Computed values

## ferroelectric orthorhombic hafnia, W-for-Hf substitution (WHf), net spin moment: 2 μB for charge 0, 3 μB for charge -1
HSE06 hybrid DFT results
trap level E_t − E_v (0/−): 4.85 eV
trap depth E_c − E_t (0/−): 1.24 eV

## Ga–P bond cleavage in Ga(OH)2(H2O)-PH2 (a cluster model of GaP) by HF in aqueous solution, no further explicit solvent waters, etchant at 1 M, metal binds the new group first
ωB97M-V/SMD//B3LYP-D4 results
remark: this method missed its lab check; includes the metal's uptake of water; the metal may hold too few waters
electronic energy of the gallium–phosphorus bond cleavage transition state (TS3) referenced to the infinitely separated reactants: -58.2 kJ/mol

## iridium monosilicide (IrSi) in Pnma, No. 62, cleavage fracture on (101) planes, structure type MnP, cell edges c > a > b
r2SCAN meta-GGA results
remark: this method missed its lab check; leaves out plastic flow and lattice trapping
mode I critical stress intensity factor from the Griffith criterion, minimized over crack-front directions: 1.07 MPa m^0.5
maximum Griffith mode-I fracture toughness over crack-front directions: 1.20 MPa m^0.5

## reaction Ru(CH2CHCHCH2)(PhEt)* + O* → Ru(PhEt)* + CH2CHCHCH2O* on Ru(0001), PhEt: ethylbenzene
r²SCAN+rVV10//rev-vdW-DF2 results
remark: this method puts whole depositions too far uphill; a bond is so stretched that an adsorbate may be little more than its pieces
ΔE_r (each adsorbed species calculated separately): 0.36 eV

## the reaction CH3CH2OH* → CH2CH2OH* + H* on Rh(111) precovered with 9.9 F per nm², 1.01 nm² cell
optB88-vdW//rev-vdW-DF2 results
remark: not checked against measurements
ΔE_r (each adsorbed species calculated separately): 0.64 eV

## GaAl3P4 in P-43m, O on P's site, an ordered alloy
HSE06 hybrid DFT results
nearest-neighbor O-Al distance (charge state +1): 1.93 Å
O displacement from the ideal lattice site, charge state +1: 0.51 Å
nearest-neighbor O-Al distance (charge state 0): 1.90 Å
O displacement from the ideal lattice site, charge state 0: 0.65 Å
nearest-neighbor O-Al distance (charge state -1): 1.85 Å
O displacement from the ideal lattice site, charge state -1: 0.85 Å

## ligand-exchange channel of the gas-phase IrCl3 + SiH3N(CH3)2 reaction leading to Ir(N(CH3)2)Cl2 + SiH3Cl
ωB97M-V//ωB97X-D3(BJ) results
Eckart tunneling correction factor at 100 °C for the highest transition state on the triplet path: 1
Eckart tunneling correction factor at 200 °C for the highest transition state on the triplet path: 1
Eckart tunneling correction factor at 300 °C for the highest transition state on the triplet path: 1
Eckart tunneling correction factor at 400 °C for the highest transition state on the triplet path: 1

## gas-phase protolytic release of cyclopentadiene from CpTa(CO)4 by HCl, leaving TaCl(CO)4
transition-state theory with Eckart tunneling on PBE0-D3(BJ)//ωB97X-D3(BJ) results
remark: the same calculation in ωB97M-V missed its lab check on rates
log10 k_HPL at 100 °C (k in cm³/molecule/s): -34.5
log10 k_HPL at 200 °C (k in cm³/molecule/s): -30.0
log10 k_HPL at 300 °C (k in cm³/molecule/s): -27.1
log10 k_HPL at 400 °C (k in cm³/molecule/s): -25.0

## uncovered (110) surface of GeO2 with the rutile structure, ordered monolayer of the alcohol C10H5F17O (R-OH → RO* + H*, R = 1H,1H,2H,2H-perfluorodecyl, H* on a surface anion), molecular coverage 2.24 nm⁻², 2 per periodic cell
optB88-vdW on rev-vdW-DF2 geometries results
remark: this kind of calculation missed its lab check; sensitive to the slab's thickness; such changes were mostly too negative
change in work function after coating, taken as the vacuum-level step with band bending neglected: -0.68 eV

## the aqueous cleavage of the Si-C bond of SiF3-CH2NH2 (a cluster model of a low-k film, as made or after a plasma) by OH⁻, 3 further explicit waters, etchant at 1 mol/L, associative path
ωB97M-V/C-PCM//B3LYP-D4 results
remark: this method missed its lab check
largest free energy barrier at 25 °C measured from the reactants or any preceding minimum: 114.5 kJ/mol
log10 of the per-bond transition state theory rate in s⁻¹ at 25 °C in 1 M etchant: -7.3

## monoclinic zirconium dioxide in P2_1/c, No. 14, C-for-O substitution complexed with a Mg-for-Zr substitution (CO–MgZr), charge +1, spin 1/2, on the O site with 3 Zr at a mean 2.09 Å, about C1 symmetry, nucleus: O with 1 C at 1.36 Å and 2 Zr at 2.11 to 2.43 Å, 1.36 Å from the atom with the most spin
DD-PBE0 on HSE06 geometries results
remark: this charge is never the stable one
¹⁷O A_iso: -22.0 MHz
¹⁷O anisotropic hfi parameter (A∥ − a)/2: -18.2 MHz
nuclear quadrupole coupling constant of ¹⁷O: -7.47 MHz
site spin magnetisation (Voronoi-cell integration): 0.105 electrons

## adsorbed Al(C2H5)F2 on Al-terminated NiAl(100)
optB88-vdW//rev-vdW-DF2 results
remark: the same calculation in rev-vdW-DF2 missed its lab check
E_ads (negative if bound): -2.65 eV
formation energy referenced to solid Al and gas-phase CH4, HF and H2: -4.20 eV

## GaAs(110) surface with each top-layer Ga capped by one OH and each top-layer As by one H, band of the skeletal bend at Mo bonded to Cl and three O (mixed with the skeletal bend at Ga bonded to three As and O; one mode per cell) at the reacting site after the step O-H* + MoO2Cl2 → O-MoO2Cl* + HCl, in-plane cell area of 1.4 nm²
r²SCAN+rVV10 results
remark: the product may have lower forms
harm. freq.: 336 cm^-1
harmonic band position after H → D exchange: 333 cm^-1

## aluminum nitride (AlN), Mg-for-Al substitution complexed with an O-for-N substitution (MgAl–ON), charge +1, spin 1/2, about Cs symmetry, nucleus: Al with 4 N at 1.87 to 1.91 Å, 1.91 Å from the atom with the most spin
HSE06 hybrid DFT results
quadrupole coupling constant C_Q(²⁷Al): 5.37 MHz
electric field gradient asymmetry parameter: 0.14
site spin magnetisation (Voronoi-cell integration): -0.001 electrons
atomic s spin population ρ_s (PAW sphere): -0.003 electrons
p-orbital spin population in the atom's PAW sphere: -0.003 electrons
N_d↑ − N_d↓ in the atom's PAW sphere: 0.005 electrons

## hydroxylated wz-ZnO(0001) (5.6 μ-OH nm⁻²), Zn atom (in C2H5OZn; bonded to O, and to 2 O of the surface) of the adsorbed product of the step O-ZnEt* + N2O → O-Zn(OEt)* + N2 (earlier: ZnEt2 binds at O-H and loses Et as C2H6), adsorbed at a surface density of 0.92 × 10¹⁴ per cm²
HSE06 ΔSCF on r²SCAN+rVV10 geometries results
remark: its lab check passed, but had no case like this; the slab has an unscreened polarization field; the slab's own field lowers the top's lines by roughly 0.2 eV against the substrate's; its calibration, in a metal, may not carry over; the product may have lower forms
binding energy E_b of the zinc 2p3/2 level with respect to the vacuum level of the surface without adsorbates (calibrated to one measured line): 1024.88 eV

## reaction Pt(CH2CHCH2)2* → Pt(CH2CHCH2)* + CH2CHCH2* on Si-terminated PtSi(011) (axes b < a < c) precovered with 5.7 I per nm², in-plane cell area 1.58 nm²
harmonic transition-state theory on rev-vdW-DF2 results
remark: this method missed its lab check on clean surfaces' barriers; the surface itself rearranges; the layer rearranges into a higher form than its reference, and a lower one may exist; an adsorbed state may be short-lived; may be too fast, as any rise to the separated fragments isn't counted
lg(k_fwd/s⁻¹) at 200 °C: 10.6
lg(k_fwd/s⁻¹) at 300 °C: 11.0
lg(k_fwd/s⁻¹) at 400 °C: 11.4

## O_3≡Si• defect near the SiO2/Si(001) interface (model 3), 3.6 Å into the amorphous SiO2 from interface 2, total charge 0, reaction: Si-H + HCl → Si-Cl + H2
r²SCAN+rVV10 results
remark: one path at one site in one model; not checked against measurements
initial-state energy relative to the isolated neutral passivated site and gas-phase HCl: -0.33 eV
transition state (TS) energy with the non-interacting neutral passivated defect and HCl gas molecule as the reference: 1.24 eV
product-state energy referenced to the isolated neutral passivated defect and gaseous HCl: -0.85 eV
ΔE_rxn (separated reactants → separated products): -1.03 eV

## trigonal tellurium in P3_121, No. 152, Al interstitial (Al(i))
DD-RSH-CAM results
nearest-neighbor Al-Te distance (charge state -1): 2.57 Å

## bare Cu(100) surface, ordered monolayer of the phosphonic acid C11H26NO3P (R-PO(OH)2 → RPO3H* + ½ H2, R = 11-aminoundecyl), molecular coverage 5.26 nm⁻², 2 per periodic cell
BEEF-vdW on rev-vdW-DF2 geometries results
remark: not checked against measurements
substrate workfunction (WF) before SAM deposition: 4.73 eV

## aqueous reduction [Cu(C2H6O2)(H2O)5]²⁺ + e⁻ → [Cu(C2H6O2)(H2O)2]⁺ + 3 H2O, ligand, in any protonation state: ethylene glycol
ωB97M-V/C-PCM//B3LYP-D4 with no outer waters and a literature proton hydration energy results
remark: the same calculation in ωB97M-V/SMD missed its lab check
standard electrode potential vs SHE: 0.81 V

## α-cristobalite SiO2(101) with 4.9 single silanols per nm², band of the Si-O stretch of OH bonded to Al and Si (one mode per cell) at the reacting site before the step Al-O-H* + Hf(NMe2)4 → Al-O-Hf(NMe2)3* + HNMe2 (earlier: AlMe3 monomer binds at O-H and loses Me as CH4, then H2O replaces the grafted group's Me with OH, releasing CH4 (twice)), 1.6 nm² cell
DFT (PBEsol) results
bond length averaged over the stretching bonds: 1.698 Å

## H_i point defect near the interface of a-Y2O3 on a-SiO2, site in a-SiO2 at 3.9 Å from interface no. 1, bound to 1 O in the +1 state and to 1 Si in the -1 state, Fermi energy at the a-Y2O3 valence band edge, vs. H2 molecules
HISS results
remark: one site in one model; its depth differs with its charge; not checked against measurements
ΔE_f, charge state -1: 5.05 eV

## Ge vacancy near the GeO2/Ge(001) interface, 0.1 Å into the amorphous GeO2 from interface 2, at a site bonded to 1 Ge + 3 O, Fermi level at the VBM of Ge, against Ge
HSE06 hybrid DFT results
remark: one site in one model; includes a wider rearrangement of the stack; not checked against measurements
ΔE_f, charge state 0: 0.37 eV

## titanium disilicide (TiSi2) in Cmcm, No. 63, Pt diffusion by exchange with a vacancy, Ti-site substitution plus Ti vacancy, a < c < b cell convention, element-rich limits at the elemental phases or spontaneous vacancy onset, ignoring other compounds
optB86b-vdW on r²SCAN geometries results
remark: the same calculation in r2SCAN missed its lab check; diffusion in real samples may be far faster
Q with thermal equilibrium vacancies (Ti-rich limit): 6.31 eV
Q with thermal equilibrium vacancies (Si-rich limit): 4.62 eV

## a-InGaZnO (In:Ga:Zn = 1:3:2), O atom (bonded to 2 Ga and 2 Zn; to 2 Ga and 1 Zn without the defect; 3.88 Å from the defect) at interstitial H (charge +1; as a hydroxyl; nearest metals Ga at 2.3 Å, Zn at 2.4 Å, Zn at 2.5 Å, Zn at 2.7 Å and Ga at 2.9 Å)
r2SCAN meta-GGA results
remark: not checked against measurements; a learned potential made the glass; includes a lasting rearrangement of the glass; without the cell's charged background, about 0.2 eV higher per unit of positive charge; with the core hole its sign may differ
O 1s XPS binding energy shift (initial-state approximation) referenced to the mean of all O sites in the defect-free film: 0.52 eV
defect-induced initial-state shift in the O 1s binding energy of the same atom: 0.77 eV

## interphase-boundary diffusion of P along coincidence-matched Cu(111)/N-terminated WC-prototype TaN(0001), lattices matched 4:3 by surface cells, in-plane rotation 30°, TaN lattice strained to fit by -0.6% and -0.6%
r2SCAN meta-GGA results
remark: this method missed its lab check; an idealized interface
energy of P in the substitutional position above its ground-state configuration there: 0.00 eV
energy of the P–vacancy complex on Cu sites above the most stable P configuration there: 0.23 eV

## bixbyite (Ia-3) In2O3 with a hydroxylated (111) face carrying bridging OH at an areal density of 3.4 nm⁻², surface O atom (bonded to H and In, and to In of the adsorbate; 0.8 Å above the adsorbate-free surface's top heavy atom) beside the adsorbed product of the step O-InMe2* + H2O2 → O-InMe(OMe)* + H2O (earlier: InMe3 binds at O-H and loses Me as CH4), adsorbed at a surface density of 0.56 × 10¹⁴ per cm²
r²SCAN+rVV10 results
remark: the product may have lower forms
r(O-H): 0.96 Å
r(O-In): 2.20 Å
O–In bond length to the adsorbate: 2.15 Å

## TaN in P-62m, Ga migration by the vacancy mechanism, on Ta's site, paired with a vacancy of Ta
PBEsol on r²SCAN geometries results
remark: the same calculation in r2SCAN missed its lab check; may not be converged with the cell's size
diffusion activation energy at constant vacancy concentration: 4.67 eV

## alpha-aluminum oxide, Hf-for-Al substitution complexed with a Si-for-Al substitution (HfAl–SiAl), minimum-energy configuration at every charge state
DD-r²SCAN results
remark: not checked against measurements
relaxation volume (charge state -2, electron reservoir at the VBM): 25.8 Å3
V_rel (q = -2, E_F = CBM): 9.7 Å3
dE_f/dε_∥ ((001) biaxial strain, tension positive, charge state -2, E_F = E_VBM): -1121 meV/%
strain derivative of the defect formation energy under uniaxial tension along [100], charge state -2, Fermi level at the VBM: -395 meV/%

## MgO in Fm-3m, Ga on Mg's site next to Ga on Mg's site, charge -1, spin 1/2, about C2h symmetry, nucleus: O with 5 Mg at 2.07 to 2.14 Å and 1 Ga at 2.16 Å, 2.16 Å from the atom with the most spin, mean of 2 alike
PBEsol on HSE06 geometries results
remark: this charge is never the stable one
¹⁷O A_iso: -42.8 MHz
¹⁷O anisotropic hfi parameter (A∥ − a)/2: -5.75 MHz
nuclear quadrupole coupling constant of ¹⁷O: -1.29 MHz
site spin magnetisation (Voronoi-cell integration): 0.039 electrons

## B incorporated in place of trivalent Ge (bonded to three Ge) near the interface of the HfO2/Ge(001) stack, 0.6 Å from the bottom HfO2/Ge(001) interface (interface 2), on the Ge side
r2SCAN meta-GGA results
remark: one site in one model; not checked against measurements
passivation reaction energy (negative if exothermic) exchanging atoms with α-rhombohedral B and Ge (Fermi level at mid-gap of Ge): 1.46 eV

## amorphous In-Ga-O with In:Ga = 1:2, O atom (bonded to 2 In and 1 Ga; 3.34 Å from the defect) at an O vacancy (charge 0; the missing O was bonded to 3 Ga; nearest metals Ga at 1.5 Å, Ga at 1.6 Å, Ga at 2.6 Å, In at 3.1 Å and Ga at 3.4 Å)
r2SCAN meta-GGA results
remark: such values missed their lab check; a learned potential made the glass
nuclear quadrupole coupling constant C_Q of ¹⁷O: 4.96 MHz
quadrupolar asymmetry parameter η_Q: 0.46